Relaxed structures from a DFT study of RuO4 adsorbed on chlorinated rutile TiO2(110), with 2.6 terminal Cl and 2.6 bridging Cl per nm²

They can include metastable forms and reference structures, such as a clean host or a free molecule. Learned potentials proposed many of the starting structures, and made any amorphous part.

A slab (Cl6H12O79RuTi36), relaxed in r2SCAN+rVV10 with the first 54 atoms held:
134
Lattice="10.9719 0 0 3.3121 10.4601 0 0 0 28" pbc="T T F"
H 0.694 0.504 5
H 3.074 2.247 5
H 5.455 3.991 5
H 7.835 5.734 5
H 10.216 7.477 5
H 12.597 9.221 5
H 6.2 1.511 5.433
O 2.484 1.582 5.391
O 4.865 3.325 5.391
H 8.581 3.255 5.433
H 10.962 4.998 5.433
O 7.245 5.068 5.391
H 2.371 6.741 5.433
O 9.626 6.812 5.391
H 4.751 8.485 5.433
O 12.007 8.555 5.391
H 7.132 10.228 5.433
O 3.415 10.299 5.391
O 6.676 0.872 6.001
O 9.057 2.615 6.001
O 11.438 4.358 6.001
O 2.846 6.102 6.001
O 5.227 7.845 6.001
O 7.608 9.588 6.001
Ti 0 0 7.27
Ti 5.486 0 7.27
O 9.032 0.152 7.27
O 4.321 1.591 7.27
Ti 2.381 1.743 7.27
Ti 7.867 1.743 7.27
O 11.413 1.895 7.27
O 6.701 3.335 7.27
Ti 4.761 3.487 7.27
Ti 10.247 3.487 7.27
O 2.821 3.639 7.27
O 9.082 5.078 7.27
Ti 1.656 5.23 7.27
Ti 7.142 5.23 7.27
O 5.202 5.382 7.27
O 11.463 6.821 7.27
Ti 4.037 6.973 7.27
Ti 9.523 6.973 7.27
O 7.583 7.125 7.27
O 2.871 8.565 7.27
Ti 6.417 8.717 7.27
Ti 11.903 8.717 7.27
O 9.963 8.869 7.27
O 5.252 10.308 7.27
O 6.676 0.872 8.538
O 9.057 2.615 8.538
O 11.438 4.358 8.538
O 2.846 6.102 8.538
O 5.227 7.845 8.538
O 7.608 9.588 8.538
O 0.03 0.001 9.274
O 2.41 1.739 9.304
O 4.763 3.456 9.292
O 7.163 5.217 9.274
O 9.551 6.973 9.285
O 11.913 8.706 9.28
Ti 5.911 4.31 10.442
Ti 13.113 9.577 10.387
O 8.628 0.711 10.532
Ti 1.284 0.92 10.504
O 10.999 2.453 10.54
Ti 9.071 2.624 10.547
O 7.138 2.752 10.543
O 2.417 4.202 10.538
O 9.505 4.489 10.539
O 4.802 5.946 10.524
Ti 2.859 6.095 10.55
Ti 8.366 6.123 10.477
O 11.896 6.247 10.534
O 7.181 7.688 10.527
O 3.3 7.99 10.534
O 9.565 9.438 10.544
Ti 7.61 9.591 10.524
O 5.688 9.731 10.543
Ti 6.699 0.848 10.568
O 4.764 1.008 10.568
Ti 11.465 4.345 10.592
Ti 5.237 7.832 10.645
Ti 10.682 7.788 10.611
Ti 3.6 2.619 10.723
O 2.387 1.725 11.85
O 4.801 3.499 11.832
O 7.167 5.217 11.77
O 9.529 6.958 11.809
O 11.925 8.721 11.81
O 3.307 10.446 11.791
O 11.464 4.363 12.502
O 2.857 6.087 12.495
O 5.236 7.838 12.541
O 7.611 9.567 12.504
O 6.711 0.876 12.576
O 9.066 2.595 12.566
Ti 7.162 5.223 13.538
Ti 11.88 8.712 13.634
Ti 3.336 10.451 13.585
Ti 7.893 1.752 13.68
O 9.045 0.141 13.844
O 11.421 1.872 13.82
O 6.752 3.344 13.844
O 9.079 5.071 13.836
O 5.262 5.395 13.789
Ti 3.941 6.894 13.789
O 7.578 7.082 13.831
O 2.874 8.57 13.815
Ti 6.475 8.742 13.809
O 9.981 8.855 13.826
O 5.234 10.28 13.812
O 4.351 1.603 13.867
O 2.861 3.607 13.865
Ti 10.406 3.577 13.852
O 11.462 6.847 13.851
Ti 8.689 10.397 13.875
Ti 2.387 1.739 14.018
Ti 4.792 3.512 14.021
Ti 1.695 5.236 13.966
Ti 9.527 6.952 14.04
O 11.476 4.367 15.034
O 2.867 6.117 15.018
O 7.589 9.562 14.994
Cl 9.111 2.647 15.649
Cl 6.673 0.787 15.657
Cl 5.254 7.805 15.664
O 12.021 8.718 15.911
O 14.217 10.345 15.919
Cl 2.307 1.634 16.24
Cl 4.901 3.697 16.231
Cl 9.472 6.956 16.262
Ru 13.12 9.532 16.931
O 8.99 0.182 17.878
O 2.962 8.437 17.897

A slab (Cl6H12O79RuTi36), relaxed in r2SCAN+rVV10 with the first 54 atoms held:
134
Lattice="10.9719 0 0 3.3121 10.4601 0 0 0 28" pbc="T T F"
H 0.694 0.504 5
H 3.074 2.247 5
H 5.455 3.991 5
H 7.835 5.734 5
H 10.216 7.477 5
H 12.597 9.221 5
H 6.2 1.511 5.433
O 2.484 1.582 5.391
O 4.865 3.325 5.391
H 8.581 3.255 5.433
H 10.962 4.998 5.433
O 7.245 5.068 5.391
H 2.371 6.741 5.433
O 9.626 6.812 5.391
H 4.751 8.485 5.433
O 12.007 8.555 5.391
H 7.132 10.228 5.433
O 3.415 10.299 5.391
O 6.676 0.872 6.001
O 9.057 2.615 6.001
O 11.438 4.358 6.001
O 2.846 6.102 6.001
O 5.227 7.845 6.001
O 7.608 9.588 6.001
Ti 0 0 7.27
Ti 5.486 0 7.27
O 9.032 0.152 7.27
O 4.321 1.591 7.27
Ti 2.381 1.743 7.27
Ti 7.867 1.743 7.27
O 11.413 1.895 7.27
O 6.701 3.335 7.27
Ti 4.761 3.487 7.27
Ti 10.247 3.487 7.27
O 2.821 3.639 7.27
O 9.082 5.078 7.27
Ti 1.656 5.23 7.27
Ti 7.142 5.23 7.27
O 5.202 5.382 7.27
O 11.463 6.821 7.27
Ti 4.037 6.973 7.27
Ti 9.523 6.973 7.27
O 7.583 7.125 7.27
O 2.871 8.565 7.27
Ti 6.417 8.717 7.27
Ti 11.903 8.717 7.27
O 9.963 8.869 7.27
O 5.252 10.308 7.27
O 6.676 0.872 8.538
O 9.057 2.615 8.538
O 11.438 4.358 8.538
O 2.846 6.102 8.538
O 5.227 7.845 8.538
O 7.608 9.588 8.538
O 0.03 0 9.274
O 2.41 1.739 9.303
O 4.764 3.455 9.292
O 7.163 5.217 9.274
O 9.551 6.972 9.284
O 11.914 8.705 9.28
Ti 5.911 4.308 10.443
Ti 13.114 9.575 10.386
O 8.628 0.711 10.531
Ti 1.285 0.919 10.503
O 10.999 2.453 10.539
Ti 9.071 2.622 10.547
O 7.138 2.751 10.543
O 2.417 4.201 10.538
O 9.505 4.489 10.539
O 4.802 5.946 10.523
Ti 2.859 6.094 10.55
Ti 8.367 6.122 10.477
O 11.896 6.246 10.534
O 7.181 7.687 10.527
O 3.3 7.99 10.534
O 9.565 9.437 10.543
Ti 7.61 9.591 10.525
O 5.688 9.73 10.543
Ti 6.699 0.847 10.568
O 4.764 1.008 10.568
Ti 11.465 4.345 10.593
Ti 5.237 7.83 10.645
Ti 10.682 7.787 10.611
Ti 3.6 2.618 10.723
O 2.387 1.725 11.85
O 4.801 3.499 11.831
O 7.167 5.217 11.77
O 9.529 6.958 11.809
O 11.924 8.721 11.81
O 3.307 10.446 11.791
O 11.464 4.361 12.502
O 2.858 6.085 12.495
O 5.237 7.837 12.54
O 7.612 9.565 12.504
O 6.712 0.874 12.576
O 9.067 2.593 12.566
Ti 7.162 5.223 13.538
Ti 11.881 8.711 13.634
Ti 3.337 10.45 13.585
Ti 7.893 1.751 13.68
O 9.046 0.14 13.845
O 11.421 1.87 13.821
O 6.752 3.343 13.844
O 9.079 5.069 13.835
O 5.263 5.393 13.789
Ti 3.94 6.893 13.789
O 7.579 7.081 13.83
O 2.875 8.568 13.814
Ti 6.476 8.74 13.809
O 9.982 8.854 13.826
O 5.234 10.279 13.812
O 4.351 1.601 13.866
O 2.861 3.605 13.865
Ti 10.406 3.575 13.853
O 11.463 6.845 13.85
Ti 8.689 10.396 13.875
Ti 2.388 1.737 14.019
Ti 4.793 3.511 14.022
Ti 1.696 5.234 13.966
Ti 9.528 6.95 14.04
O 11.476 4.366 15.034
O 2.868 6.115 15.018
O 7.589 9.56 14.994
Cl 9.111 2.646 15.649
Cl 6.673 0.786 15.657
Cl 5.255 7.803 15.663
O 12.017 8.713 15.91
O 14.214 10.339 15.92
Cl 2.308 1.632 16.241
Cl 4.902 3.697 16.232
Cl 9.471 6.953 16.262
Ru 13.117 9.523 16.931
O 8.99 0.171 17.884
O 2.96 8.424 17.892
